Simulation summary

1. ordered AlSb<sub>0.5</sub>As<sub>0.5</sub> (No. 115), cadmium substituting for aluminum (Cd<sub>Al</sub>), ordered phase of the alloy: r²SCAN+rVV10 with HSE06 band edges (remark: a further charge may be stable; this method missed its lab check) maximum stable charge state 0.00 e, lowest charge state that is stable -1 e
2. gaseous ScH(OiPr)2⁻, doublet, anion of: hydridodiisopropoxoscandium: ωB97X-D3(BJ) scandium–hydrogen distance (centre to ligand) 1.916 angstrom, scandium–oxygen distance (centre to ligand) 1.918 angstrom, hydrogen–scandium–oxygen angle 111 °, angle O-Sc-O 116 °
3. Mo(110) with no preadsorbed species, band of the skeletal bend at N bonded to two C and two Mo (mixed with the skeletal bend at Mo bonded to 10 Mo and N; one mode per cell) at the reacting site after the step SiH3(NiPr2) → SiH3* + NiPr2*, slab model with a cell area of 1.1 nm²: rev-vdW-DF2 (remark: not checked against measurements; the product may have lower forms) out-of-plane IR intensity per cell 0.0 km/mol
4. SiMe3Cl adsorbed on bare anatase TiO2(001), coverage 0.78 per nm², reacted: split into SiC3H9 (on O) and Cl (on Ti), 1 Si-Cl bond opened: ωB97M-V//r²SCAN+rVV10 (remark: not checked against measurements; the real surface's reconstruction is left out; the surface is metastable, as it has a lower form; other products may be lower) energy change on reactive adsorption of the gas-phase molecule (negative if exothermic) -2.38 eV
5. COOH* on Cl-precovered Ru(0001), 5.9 Cl nm⁻², periodic surface cell of 1.02 square nanometres: optB88-vdW//rev-vdW-DF2 (remark: the same calculation in rev-vdW-DF2 missed its lab check on clean surfaces) formation energy relative to H<sub>2</sub>O(g), CH<sub>4</sub>(g) and H<sub>2</sub>(g) 1.18 eV, adsorption energy relative to that on the clean surface (positive = destabilized) 0.22 eV
6. ditantalum silicide (Ta<sub>2</sub>Si) (No. 140), free-standing (110) nanofilm (thickness 0.29 nm), 3-atomic-layer slab, Ta-terminated on both sides, unrelaxed spacing of 0.75 Å to the subsurface Si layer: RPBE on rescaled r²SCAN geometries (remark: not checked against measurements; the relaxation wasn't fully converged) formation energy per atom relative to the bulk compound at 0 K (chemical potential of excess atoms taken from silicon in the diamond structure) 1.517 eV per atom, E<sub>excess</sub>/A<sub>nominal</sub> at 0 K (surplus atoms vs. diamond Si) 2.16 J/m^2
7. amorphous In-Zn oxide (In:Zn = 1:2), O atom (bonded to 4 Zn; 3.98 Å from the defect) at interstitial H (charge -1; as H on metal; nearest metals Zn at 1.6 Å, In at 2.2 Å, Zn at 2.4 Å, Zn at 3.1 Å and In at 3.3 Å): DFT-r2SCAN (remark: such values missed their lab check; a learned potential made the glass; usually not the lowest form at this charge; the sign means little, as η is near 1) ¹⁷O quadrupole coupling constant (C_Q) 1.88 MHz, η (EFG) 0.94
8. aluminum antimonide (AlSb) (No. 216), iron on the aluminum sublattice at the Sb-core 30° Shockley partial dislocation, Burgers vector 1/6⟨112⟩, line along ⟨110⟩, glide plane (111), core structure: glide set, with its core atoms paired along the line, one defect per 17.5 Å of line: HSE06 on r²SCAN geometries (remark: not checked against measurements; includes the potential of a charged line, which depends on the cell) charge transition level ε(0/-1) at the dislocation core, relative to the bulk VBM 0.21 eV
9. rutile GeO2 (P42/mnm), Os on Ge's site, charge +1, spin 3/2, about D2h symmetry, nucleus: O with 2 Ge at 1.90 to 1.95 Å and 1 Os at 1.93 Å, 1.93 Å from the atom with the most spin, mean of 4 alike: DFT-HSE06 (remark: the ground state is unsure) Fermi contact hyperfine coupling a<sub>iso</sub> of ¹⁷O -3.14 MHz, axial component of the ¹⁷O hyperfine tensor, (A∥ − A<sub>iso</sub>)/2 -5.61 MHz, ¹⁷O nuclear quadrupole coupling e²Qq/h 6.62 MHz, quadrupole asymmetry parameter 0.11, net spin within the atom's Voronoi cell 0.142 electrons, site-projected net spin of s character (PAW sphere) 0.002 electrons
10. fluorinated rutile SnO<sub>2</sub> (110) facet with 9.3 × 10¹⁴ F atoms/cm², reaction Sn* + F* + H(Me2amd)(g) → Sn(Me2amd)* + HF(g) (Me2amd = N,N'-dimethylacetamidinate) at a top Sn atom (originally bonded to 5 O and 1 F), in-plane supercell area: 1.29 nm2: rev-vdW-DF2//r²SCAN+rVV10 (remark: not checked against measurements; sensitive to the slab's thickness) ΔE<sub>rxn</sub> for the ligand-uptake step -0.21 eV
11. reaction IrCp(CO)2* → Ir(cyclo[CCHCHCHCH])(CO)2* + H* on Ir(111) precovered with 3.7 NH per nm², periodic surface cell of 1.61 square nanometres: RPBE//rev-vdW-DF2 (remark: an adsorbate's ring lies on the surface, and has nearly left its metal; the layer has a lower arrangement that the search missed; the layer rearranges into a higher form than its reference, and a lower one may exist; the search may have missed a lower arrangement of the layer) barrier height from the adsorbed reactant to the transition state 0.87 eV
12. AlN(10-10) with OH and H coadsorbed one per site on all first-layer Al and N atoms respectively, band of the Al-O stretch of O bonded to Al and Hf (mixed with the Hf-O stretch of O bonded to Al and Hf; one mode per cell) at the reacting site after the step O-H* + HfCl4 → O-HfCl3* + HCl, slab model with a cell area of 0.9 nm²: r²SCAN+rVV10 (remark: not checked against measurements; the product may have lower forms) out-of-plane IR intensity per cell 170 km/mol
13. bare (110)-oriented tungsten surface, Cl atom (bonded to Al) of intact adsorbed AlCl3, adsorbed at a surface density of 0.88 × 10¹⁴ per cm²: PBEsol ΔSCF on r²SCAN+rVV10 geometries (remark: its lab check passed, but had no case like this; at best metastable, as a reacted form is lower; a charge-transfer final state, so the main line may lie higher) Cl 2p3/2 core-level binding energy relative to E<sub>F</sub> (calibrated against one experimental peak) 198.56 eV
14. amorphous indium-gallium oxide (2:1 In:Ga), 12 O atoms (those within 4 Å of the defect) at an O vacancy (charge +2; the missing O was bonded to 1 In and 2 Ga; nearest metals Ga at 2.1 Å, Ga at 2.2 Å, In at 2.3 Å, Ga at 3.2 Å and In at 3.5 Å): DFT-r2SCAN (remark: not checked against measurements; a learned potential made the glass; without the cell's charged background, about 0.2 eV higher per unit of positive charge) average O 1s XPS binding-energy shift (initial-state approximation, referenced to the same atoms without the defect) 0.38 eV
15. surface reaction SiH<sub>3</sub>Cl_ad → SiH<sub>3</sub>_ad + Cl_ad on Si-terminated WSi<sub>2</sub>(112) (tetragonal phase) in the presence of 18.5 coadsorbed W per nm², periodic surface cell of 1.24 square nanometres: rev-vdW-DF2 (remark: this method missed its lab check on clean surfaces' barriers; the layer is metastable; no saddle, as the path falls straight to the products; a reactant or product has no intact minimum) highest energy on the proposed pathway, relative to the vapor-phase reactant -3.30 eV
16. Ta2N (P-31m), dissolved Cr, rich limits set by the pure elements or spontaneous vacancies, ignoring other compounds: PBEsol on r²SCAN geometries (remark: not checked against measurements) activation energy for interstitial diffusion at equilibrium under Ta-rich conditions, referenced to the most stable site 5.55 eV, activation energy for interstitial diffusion at equilibrium under N-rich conditions, referenced to the most stable site 7.14 eV
17. clean GaN(10-10) surface, ordered monolayer of the carboxylic acid C12H22O2 (R-COOH → RCOO* + H*, R = undec-10-enyl, H* on a surface anion): rev-vdW-DF2 (remark: this kind of calculation missed its lab check) optimal packing density among 2.43, 3.04 and 4.06 (lowest energy per molecule) 3.04 molecules/nm²
18. 4H-SiC (P63mc) with Sb on 0.781% of the C sites (3.8×10²⁰ cm⁻³), periodic array of neutral dopants, site beside 4 Si (hexagonal), at the undoped r2SCAN lattice, site symmetry 3m: DFT-r2SCAN (remark: not checked against measurements; another form is close in energy, and other methods may prefer it) lattice strain Δc/c₀ at zero stress 0.307 %, strain normal to the c axis if the cell were allowed to relax 0.281 %, dopant-induced linear strain normalized to dopant density 7.67 Å3, calculated ΔE<sub>g</sub> from dopant-induced strain only -0.001 eV
19. magnesium oxide (MgO), nitrogen substituting for oxygen complexed with titanium substituting for magnesium (N<sub>O</sub>–Ti<sub>Mg</sub>), 0 charge state, point group C4v: RPBE at r²SCAN's lattice nitrogen–titanium bond distance in the defect center 1.890 angstrom
20. aqueous cleavage of the Ti-N bond of Ti(OH)3-NHTi(OH)3 (a cluster model of the oxidised surface of a nitride of Ti) by HF2⁻ with NH4⁺, 3 additional explicit water molecules, 1 M preassociated etchant, incoming ligand binds to the metal first: r²SCAN-D4/SMD//B3LYP-D4 (remark: this method missed its lab check; no saddle was found, so a constrained structure stands in for it; includes the metal's uptake of water; the metal may hold too few waters; forms with a further bridge, which can be much lower, were left out) Gibbs energy ΔG of the Ti–N bond-breaking transition state TS3 at 25 °C referenced to infinitely separated reactants -67.9 kJ mol⁻¹
21. theta-alumina, hafnium substituting for aluminum complexed with an aluminum vacancy (Hf<sub>Al</sub>–V<sub>Al</sub>), charge -1, spin 1/2, on the Al site with 4 O at a mean 1.77 Å and the Al site with 6 O at a mean 1.93 Å, about Cs symmetry, nucleus: O with 4 Al at 1.80 to 2.07 Å, 2.62 Å from the atom with the most spin, mean of 2 alike: DD-PBE0 on HSE06 geometries Fermi contact hyperfine coupling a<sub>iso</sub> of ¹⁷O -7.60 MHz, axial component of the ¹⁷O hyperfine tensor, (A∥ − A<sub>iso</sub>)/2 -5.26 MHz, ¹⁷O nuclear quadrupole coupling e²Qq/h -0.98 MHz, net spin within the atom's Voronoi cell 0.027 electrons
22. the gas-phase protolysis VOCl3 + (CH3)3CNH2 → VO((CH3)3CNH)Cl2 + HCl: ωB97M-V//ωB97X-D3(BJ) (remark: this method missed its lab check on activation energies) activation enthalpy ΔH‡ at 298 K for the singlet pathway from isolated reactants 44.8 kJ mol⁻¹
23. an extra O atom in amorphous W2C, in one cell, at the most stable site, with nearby atoms W 2.02, W 2.05, W 2.09, W 2.16 Å away, without zero-point energy: DFT-r2SCAN (remark: not checked against measurements; a most stable site has a host atom moved to another place, and a lower one may have been missed; a learned potential made the glass) energy change per atom on dissolving from triplet O<sub>2</sub> gas into the most stable site -2.86 eV
24. monoclinic zirconia (No. 14), scandium substituting for zirconium (Sc<sub>Zr</sub>), charge 0, spin 1/2, about C1 symmetry, nucleus: Zr with 7 O at 2.05 to 2.26 Å, 2.26 Å from the atom with the most spin: r²SCAN on HSE06 geometries (remark: a lower, rearranged state exists) quadrupolar coupling constant of ⁹¹Zr -28.9 MHz, net spin within the atom's Voronoi cell -0.013 electrons
25. 4H-SiC (P63mc), C on Si's site next to Mg on Si's site, 4H polytype, charge +1, Cs symmetry, local vibrational mode: the 4th highest of 4, mostly of atoms other than the defect's C, in a phonon gap: DFT-r2SCAN (remark: its lab check passed, but had no case like this; the ground state's spin is unsure) harmonic isotope shift ν(¹³C) − ν(¹²C) for substitution of the defect C atom -0.7 cm-1
26. the reactant complex of the gas-phase protolysis Al(OH)Cl2 + H2O → Al(OH)2Cl + HCl, singlet: ωB97M-V//ωB97X-D3(BJ) (remark: not checked against measurements) enthalpy relative to the separated reactants at 298 K -106.2 kJ mol⁻¹
27. the reaction SiH2I2* → SiH2I* + I* on Si-terminated TaSi2(10-12) precovered with 9.2 Cl per nm², 1.53 nm² cell: harmonic transition-state theory on r²SCAN+rVV10//rev-vdW-DF2 (remark: the same calculation in rev-vdW-DF2 missed its lab check on clean surfaces' barriers; the surface itself rearranges; the layer rearranges into a lower form than its reference; it may split as it lands; the layer has a lower arrangement that the search missed; the barrier may be too high, as the path starts above the reactants' lowest state; counts from the reactant's rearranged layer; the top may be too high, as its layer is in a higher form than the reactant's; may include a further rebuilding of the surface; the layer is metastable; DFT didn't follow the whole path) log10 of the forward rate constant in s⁻¹ at 200 °C -16.6, log10 of the forward rate constant in s⁻¹ at 300 °C -11.7, log10 of the forward rate constant in s⁻¹ at 400 °C -8.2
28. NH2NH adsorbed on Rh(211) precovered with 1.7 (EtCp) per nm², 1.78 nm² cell: rev-vdW-DF2 (remark: this method missed its lab check on clean surfaces; the clean surface was searched harder than the layer; the clean surface's cell may differ in width) adsorption energy relative to that on the clean surface (positive = destabilized) 0.26 eV
29. C-type yttrium oxide, silicon substituting for yttrium complexed with zirconium substituting for yttrium (Si<sub>Y</sub>–Zr<sub>Y</sub>), charge -2, C1 symmetry, atom: the defect's Si, with 2 O as neighbours: DFT-r2SCAN O–Si–O bond angle 106 °
30. zinc-blende SiGe (F-43m), Ta on Si's site, an ordered alloy, charge 0, spin 1/2, about D2d symmetry, nucleus: Ge with 4 Si at 2.39 to 2.40 Å, 6.07 Å from the atom with the most spin, mean of 8 alike: DFT-HSE06 (remark: the isotropic part lacks core polarization) germanium-73 hyperfine tensor eigenvalue closest to zero -0.28 MHz, ⁷³Ge hyperfine principal value A<sub>2</sub> (ordered by magnitude) -0.34 MHz, germanium-73 hyperfine interaction along the principal axis of strongest coupling -0.50 MHz
31. Hf adatom at a close-packed Ag(100) step: r²SCAN+rVV10 (remark: the adatom is metastable, as it's lower once it enters or rearranges the surface) distance to the nearest Ag atom at the step's foot 2.70 angstrom, atoms-in-molecules (Bader) charge at the step foot 1.27 e, absolute Hirshfeld spin moment at the foot of the step 0.00 Bohr magnetons
32. hydroxylated β-Ga<sub>2</sub>O<sub>3</sub>(010) (5.8 terminal OH/nm², 5.8 bridging OH/nm²), C atom (in C5H7O2; bonded to 3 H and C; 2.8 Å above the adsorbate-free surface's top heavy atom) of reacted acetylacetone (enol) (split into C5H7O2 (on Ga) and H (on O)), adsorbed at a surface density of 0.73 × 10¹⁴ per cm²: PBEsol ΔSCF on r²SCAN+rVV10 geometries (remark: its lab check passed, but had no case like this; other products may be lower) BE(C 1s) relative to E<sub>vac</sub> of the surface prior to adsorption (single-line experimental calibration) 290.57 eV